Simulation summary

With r2SCAN+rVV10, we obtain for AsH3 adsorbed on the clean RuAl(110) surface (intact molecule, surface coverage 1.00 nm^-2) (remark: at best metastable, as a reacted form is lower in r2SCAN+rVV10) a surface distortion energy of 0.05 eV, a molecular deformation energy on adsorption of 0.04 eV, an adsorbate-surface interaction energy relative to the deformed fragments of -1.59 eV, a nonlocal vdW term of the adsorption energy of -0.22 eV, a change in zero-point energy upon adsorption of 0.07 eV and a highest adsorbate harmonic frequency of 2184 1/cm.

With r2SCAN+rVV10, we obtain for EtNH2 adsorbed on bare Mo(110) (coverage 0.89 per nm², intact) a surface distortion energy of 0.10 eV, a molecular deformation energy on adsorption of 0.02 eV, an adsorbate-surface interaction energy relative to the deformed fragments of -1.58 eV and a nonlocal vdW term of the adsorption energy of -0.30 eV.

With r2SCAN+rVV10, we obtain for CO2 on the TiN(111) surface passivated by 1 ML of oxygen in the next nitrogen lattice sites, a third of it O-H groups and the rest bare O (intact molecule, surface coverage 1.08 nm^-2) (remark: an idealized termination) a surface distortion energy of 0.01 eV, a molecular deformation energy on adsorption of 0.01 eV, an adsorbate-surface interaction energy relative to the deformed fragments of -0.47 eV, a nonlocal vdW term of the adsorption energy of -0.16 eV, a change in zero-point energy upon adsorption of 0.02 eV and a highest adsorbate harmonic frequency of 2413 1/cm.

Calculations on thiophene adsorbed on Ru(0001), with a quarter layer of O in hcp hollows (2×2) (intact molecule, surface coverage 0.99 nm^-2) with r2SCAN+rVV10 (remark: partly dissociated, with a bond stretched by over 18%; a bond of the surface opens) yield a surface distortion energy of 2.88 eV, a molecular deformation energy on adsorption of 3.75 eV, an adsorbate-surface interaction energy relative to the deformed fragments of -8.37 eV and a nonlocal vdW term of the adsorption energy of -0.67 eV.

With r2SCAN+rVV10, we obtain for MeSH adsorbed on bare Cu2O(111) (coverage 0.81 per nm², intact) a surface distortion energy of 0.37 eV, a molecular deformation energy on adsorption of 0.02 eV, an adsorbate-surface interaction energy relative to the deformed fragments of -1.95 eV, a nonlocal vdW term of the adsorption energy of -0.25 eV, a change in zero-point energy upon adsorption of 0.06 eV and a highest adsorbate harmonic frequency of 3155 1/cm.

With r2SCAN+rVV10, we obtain for Hf(NEtMe)4 adsorbed on amorphous HfO2 with 6.7 OH per nm² (intact molecule, surface coverage 0.42 nm^-2) (remark: partly dissociated, with a bond stretched by over 18%; one small patch, and a learned potential made the glass; at best metastable, as a reacted form is lower in r2SCAN+rVV10) a surface distortion energy of 1.39 eV, a molecular deformation energy on adsorption of 2.63 eV, an adsorbate-surface interaction energy relative to the deformed fragments of -5.97 eV and a nonlocal vdW term of the adsorption energy of -1.12 eV.

Calculations on Cl2 adsorbed on hydroxylated hexagonal La2O3(0001) with 10.0 OH per nm² (intact molecule, surface coverage 0.83 nm^-2) with r2SCAN+rVV10 (remark: one of several forms of this termination; the surface is metastable, as it has a lower form; at best metastable, as a reacted form is lower in r2SCAN+rVV10; a bond of the surface opens) yield a surface distortion energy of 0.55 eV, a molecular deformation energy on adsorption of 0.49 eV, an adsorbate-surface interaction energy relative to the deformed fragments of -1.91 eV, a nonlocal vdW term of the adsorption energy of -0.18 eV, a change in zero-point energy upon adsorption of 0.03 eV and a highest adsorbate harmonic frequency of 313 1/cm.

With r2SCAN+rVV10, we obtain for AlCl3 on the rutile TiO2 (110) surface, bare (intact molecule, surface coverage 0.87 nm^-2) a surface distortion energy of 2.28 eV, a molecular deformation energy on adsorption of 3.13 eV, an adsorbate-surface interaction energy relative to the deformed fragments of -8.02 eV, a nonlocal vdW term of the adsorption energy of -0.51 eV, a change in zero-point energy upon adsorption of 0.04 eV and a highest adsorbate harmonic frequency of 549 1/cm.

Calculations on CH3 adsorbed on bare C54-TiSi2(001) (coverage 0.64 per nm², intact) with r2SCAN+rVV10 (remark: the thin slab distorts; the surface is metastable, as it has a lower form) yield a surface distortion energy of 0.19 eV, a molecular deformation energy on adsorption of 0.50 eV, an adsorbate-surface interaction energy relative to the deformed fragments of -2.89 eV, a nonlocal vdW term of the adsorption energy of -0.14 eV, a change in zero-point energy upon adsorption of 0.15 eV and a highest adsorbate harmonic frequency of 3083 1/cm.

With r2SCAN+rVV10, we obtain for HCOOH adsorbate on the clean (111) surface of rhodium (intact molecule, surface coverage 1.01 nm^-2) (remark: at best metastable, as a reacted form is lower in r2SCAN+rVV10) a surface distortion energy of 0.06 eV, a molecular deformation energy on adsorption of 0.12 eV, an adsorbate-surface interaction energy relative to the deformed fragments of -1.11 eV, a nonlocal vdW term of the adsorption energy of -0.26 eV, a change in zero-point energy upon adsorption of 0.00 eV and a highest adsorbate harmonic frequency of 3090 1/cm.

Calculations on H2(ads) on freestanding ML-MoS2 (intact molecule, surface coverage 0.72 nm^-2) with r2SCAN+rVV10 yield a surface distortion energy of 0.00 eV, a molecular deformation energy on adsorption of 0.00 eV, an adsorbate-surface interaction energy relative to the deformed fragments of -0.03 eV, a nonlocal vdW term of the adsorption energy of -0.03 eV, a change in zero-point energy upon adsorption of 0.01 eV and a highest adsorbate harmonic frequency of 4411 1/cm.

Calculations on SiMe3(OEt) adsorbed on amorphous Si2N2O with 1.7 NH2, 3.4 OH and 3.4 NH per nm² (intact molecule, surface coverage 0.85 nm^-2) with r2SCAN+rVV10 (remark: one small patch, and a learned potential made the glass; the surface is metastable, as it has a lower form) yield a surface distortion energy of 0.06 eV, a molecular deformation energy on adsorption of 0.06 eV, an adsorbate-surface interaction energy relative to the deformed fragments of -0.94 eV and a nonlocal vdW term of the adsorption energy of -0.41 eV.

Calculations on InCl3 on hydroxylated wurtzite-phase ZnO(0001) carrying 5.6 μ-OH groups per nm² (intact molecule, surface coverage 0.92 nm^-2) with r2SCAN+rVV10 (remark: the slab has an unscreened polarization field; a bond of the surface opens) yield a surface distortion energy of 2.69 eV, a molecular deformation energy on adsorption of 1.54 eV, an adsorbate-surface interaction energy relative to the deformed fragments of -7.89 eV, a nonlocal vdW term of the adsorption energy of -0.41 eV, a change in zero-point energy upon adsorption of 0.03 eV and a highest adsorbate harmonic frequency of 371 1/cm.

Calculations on CoCp(CO)2 adsorbed on dried amorphous SiO2, with strained, exposed Si and 1.4 free OH per nm² (coverage 0.69 per nm², intact) with r2SCAN+rVV10 (remark: one small patch, and a learned potential made the glass; the surface is metastable, as it has a lower form; at best metastable, as a reacted form is lower in r2SCAN+rVV10) yield a surface distortion energy of 0.89 eV, a molecular deformation energy on adsorption of 0.14 eV, an adsorbate-surface interaction energy relative to the deformed fragments of -1.88 eV and a nonlocal vdW term of the adsorption energy of -0.47 eV.

With r2SCAN+rVV10, we obtain for bare m-ZrO2(-111) with adsorbed SiF4 (intact molecule, surface coverage 0.75 nm^-2) (remark: at best metastable, as a reacted form is lower in r2SCAN+rVV10) a surface distortion energy of 1.30 eV, a molecular deformation energy on adsorption of 3.80 eV, an adsorbate-surface interaction energy relative to the deformed fragments of -7.10 eV, a nonlocal vdW term of the adsorption energy of -0.34 eV, a change in zero-point energy upon adsorption of 0.03 eV and a highest adsorbate harmonic frequency of 995 1/cm.

Calculations on HfCl4 adsorbate on an AlN(10-10) slab whose top Al each carry one F and whose top N each carry one H (intact molecule, surface coverage 1.08 nm^-2) with r2SCAN+rVV10 yield a surface distortion energy of 0.21 eV, a molecular deformation energy on adsorption of 0.81 eV, an adsorbate-surface interaction energy relative to the deformed fragments of -2.41 eV, a nonlocal vdW term of the adsorption energy of -0.47 eV, a change in zero-point energy upon adsorption of 0.02 eV and a highest adsorbate harmonic frequency of 390 1/cm.